First-principles data

We ran a learned potential, harmonic, on a structure that the potential relaxed and DFT didn't on rhombohedral Y2N (space group R-3m) and found that its lowest optical phonon at Γ (negative if imaginary) by a learned potential is 142 cm⁻¹, its highest phonon at Γ without the LO shift by a learned potential is 393 cm⁻¹, its lowest phonon among the waves that double the cell (negative if imaginary) by a learned potential is 47 cm⁻¹, its most imaginary phonon (negative, or 0 if there is none) by a learned potential is 0 cm⁻¹, its top of the phonon spectrum by a learned potential is 415 cm⁻¹ and its mean phonon frequency by a learned potential is 232 cm⁻¹.
When CdZn4O5 (space group Cmc21) is calculated with a learned potential, harmonic, on a structure that the potential relaxed and DFT didn't, the lowest optical phonon at Γ (negative if imaginary) by a learned potential is 85 cm⁻¹, the highest phonon at Γ without the LO shift by a learned potential is 578 cm⁻¹, the lowest phonon among the waves that double the cell (negative if imaginary) by a learned potential is 49 cm⁻¹, the most imaginary phonon (negative, or 0 if there is none) by a learned potential is 0 cm⁻¹, the top of the phonon spectrum by a learned potential is 608 cm⁻¹ and the mean phonon frequency by a learned potential is 319 cm⁻¹.
We ran a learned potential, harmonic, on a structure that the potential relaxed and DFT didn't on rhombohedral ZnCN2 (space group R-3m) and found that its lowest optical phonon at Γ (negative if imaginary) by a learned potential is 183 cm⁻¹, its highest phonon at Γ without the LO shift by a learned potential is 2058 cm⁻¹, its lowest phonon among the waves that double the cell (negative if imaginary) by a learned potential is 37 cm⁻¹, its most imaginary phonon (negative, or 0 if there is none) by a learned potential is 0 cm⁻¹, its top of the phonon spectrum by a learned potential is 2321 cm⁻¹ and its mean phonon frequency by a learned potential is 546 cm⁻¹.
When orthorhombic Ti3SiO (space group Cmcm) (element: Si) is calculated with a learned potential, harmonic, on a structure that the potential relaxed and DFT didn't, the lowest optical phonon at Γ (negative if imaginary) by a learned potential is 177 cm⁻¹, the highest phonon at Γ without the LO shift by a learned potential is 541 cm⁻¹, the lowest phonon among the waves that double the cell (negative if imaginary) by a learned potential is 103 cm⁻¹, the most imaginary phonon (negative, or 0 if there is none) by a learned potential is 0 cm⁻¹, the top of the phonon spectrum by a learned potential is 543 cm⁻¹ and the mean phonon frequency by a learned potential is 311 cm⁻¹.
We ran a learned potential, harmonic, on a structure that the potential relaxed and DFT didn't on chalcopyrite LiAlTe2 and found that its lowest optical phonon at Γ (negative if imaginary) by a learned potential is 54 cm⁻¹, its highest phonon at Γ without the LO shift by a learned potential is 352 cm⁻¹, its lowest phonon among the waves that double the cell (negative if imaginary) by a learned potential is 36 cm⁻¹, its most imaginary phonon (negative, or 0 if there is none) by a learned potential is 0 cm⁻¹, its top of the phonon spectrum by a learned potential is 377 cm⁻¹ and its mean phonon frequency by a learned potential is 200 cm⁻¹.
When rhombohedral Ba4SI3 (space group R-3m) is calculated with a learned potential, harmonic, on a structure that the potential relaxed and DFT didn't, the lowest optical phonon at Γ (negative if imaginary) by a learned potential is 39 cm⁻¹, the highest phonon at Γ without the LO shift by a learned potential is 216 cm⁻¹, the lowest phonon among the waves that double the cell (negative if imaginary) by a learned potential is 20 cm⁻¹, the most imaginary phonon (negative, or 0 if there is none) by a learned potential is 0 cm⁻¹, the top of the phonon spectrum by a learned potential is 221 cm⁻¹ and the mean phonon frequency by a learned potential is 93 cm⁻¹.
We ran a learned potential, harmonic, on a structure that the potential relaxed and DFT didn't on SrGd2O4 (space group Pnma) and found that its lowest optical phonon at Γ (negative if imaginary) by a learned potential is 56 cm⁻¹, its highest phonon at Γ without the LO shift by a learned potential is 580 cm⁻¹, its lowest phonon among the waves that double the cell (negative if imaginary) by a learned potential is 35 cm⁻¹, its most imaginary phonon (negative, or 0 if there is none) by a learned potential is 0 cm⁻¹, its top of the phonon spectrum by a learned potential is 585 cm⁻¹ and its mean phonon frequency by a learned potential is 265 cm⁻¹.
We ran a learned potential, harmonic, on a structure that the potential relaxed and DFT didn't on trigonal BiCoTeO6 (space group P-31c) and found that its lowest optical phonon at Γ (negative if imaginary) by a learned potential is 78 cm⁻¹, its highest phonon at Γ without the LO shift by a learned potential is 724 cm⁻¹, its lowest phonon among the waves that double the cell (negative if imaginary) by a learned potential is 43 cm⁻¹, its most imaginary phonon (negative, or 0 if there is none) by a learned potential is 0 cm⁻¹, its top of the phonon spectrum by a learned potential is 740 cm⁻¹ and its mean phonon frequency by a learned potential is 394 cm⁻¹.